Within HSE06, La3ScS [Pm-3m] is found to have a K0 of 50 GPa.
Within MACE-MPA-0 (machine-learned potential), Co4Ga3Hf [Im-3m, #229] is found to have a K0 of 172 GPa.